Calculated properties

Formula	Case	Method	Remark	Result
methylated amorphous SiO2 as a model for SiOCH, with 2.8 Si–CH3 nm⁻² and 1.4 OH nm⁻²	tricarbonyl(trimethylenemethane)ruthenium adsorbed on a full inhibitor layer of (tert-butyl)(dimethylamino)dimethylsilane (bound by SiMe2(tBu)(NMe2) + H* → SiC6H15* + C2H7N; 0.7 per nm²), 1.45 nm² surface unit cell	transition-state theory on rev-vdW-DF2//r2SCAN+rVV10	not checked against measurements; one patch of a glass that a learned potential made; the slab may have a lower form; with estimated vibrations	log10 of the first-order rate constant for molecular desorption in s⁻¹ at 150 °C 12.7
amorphous HfO2 with 6.7 OH per 100 Å² of surface	reaction Hf(NMe2)4 → HfC8H24N4(H)* (in which the surface's O-H bond parts, with what it took from the surface in brackets; Hf(NMe2)4 = tetrakis(dimethylamido)hafnium) at a full inhibitor layer of benzotriazole (bound by benzotriazole + OH* → C6H4N3* + H2O; 4.2 per nm²), cell footprint 1.19 nm², gas pressure set to 10 Pa	transition-state theory on optB88-vdW//r2SCAN+rVV10	not checked against measurements; one patch of a glass that a learned potential made; the inhibitors move aside, over an unknown barrier; with estimated vibrations	activation energy of the reaction from the adsorbed state, from the local Arrhenius slope at 250 °C 2.43 eV; decadic logarithm of the rate coefficient in s⁻¹ for reaction out of the adsorbed state at 250 °C -13.5; log10 of the reactive sticking coefficient at 250 °C -23.2
clean Ru(0001)	reaction [C5H14NSi]* + CoCp2 → C5H5* + [C5H14NSi]Co(C5H5)* (CoCp2 = bis(cyclopentadienyl)cobalt) at a full inhibitor layer of (dimethylamino)trimethylsilane (bound by SiMe3(NMe2) → SiC5H14N* + ½ H2; 1.9 per nm²), 1.57 nm² surface unit cell	rev-vdW-DF2//r2SCAN+rVV10	not checked against measurements; from a constrained structure, not a true saddle; its electronic state is in doubt	transition-state energy relative to the separated reactants 3.63 eV; activation barrier relative to the adsorbed state 4.20 eV
clean W(110)	pentakis(dimethylamido)tantalum adsorbed on a full inhibitor layer of butanethiol (bound by BuSH → C4H9S* + ½ H2; 6.1 per nm²), cell footprint 1.48 nm², gas pressure set to 10 Pa	transition-state theory on rev-vdW-DF2//r2SCAN+rVV10	not checked against measurements; with estimated vibrations	log10 θ_mol,eq (fractional, non-reactive) at 250 °C -12.1
bare TiN(100)	reaction [C2H6N]* + RuCpEt(CO)2 → [C2H6N]Ru(C5H5)Et(CO)* + CO (RuCpEt(CO)2 = dicarbonyl(cyclopentadienyl)(ethyl)ruthenium) at a full inhibitor layer of bis(dimethylamino)dimethylsilane (bound by SiMe2(NMe2)2 → SiC4H12N* + C2H6N*; 1.1 per nm²), 1.78 nm² cell, gas at 10 Pa	transition-state theory on optB88-vdW//r2SCAN+rVV10	not checked against measurements; an unconfirmed saddle; its electronic state is in doubt; with estimated vibrations	decadic logarithm of the rate coefficient in s⁻¹ for reaction out of the adsorbed state at 250 °C -11.0
amorphous Si3N4 with 4.3 NH2 and 4.3 NH per nm²	reaction N-H* + Ru(EtCp)2 → N-Ru(EtCp)* + EtCpH (Ru(EtCp)2 = bis(ethylcyclopentadienyl)ruthenium) at a full inhibitor layer of octylphosphonic acid (bound by OctPO3H2 + NH2* → PC8H18O3* + NH3; 4.3 per nm²), less one molecule per cell,, 1.16 nm² cell	rev-vdW-DF2//r2SCAN+rVV10	not checked against measurements; from a constrained structure, not a true saddle; its edge-sharing tetrahedra may be unusually reactive; one patch of a glass that a learned potential made; the reference layer relaxed to a lower form; the slab has a lower form	transition-state energy relative to the separated reactants 6.49 eV; activation barrier relative to the adsorbed state 7.04 eV; ETS(inhibited) − ETS(uninhibited), each at its best site 4.87 eV
bare Cu(100)	tetrakis(dimethylamido)hafnium adsorbed on a full inhibitor layer of butanethiol (bound by BuSH → C4H9S* + ½ H2; 5.9 per nm²), 1.01 nm² cell	transition-state theory on r2SCAN+rVV10	not checked against measurements; with estimated vibrations	log10 of the first-order rate constant for molecular desorption in s⁻¹ at 150 °C 12.0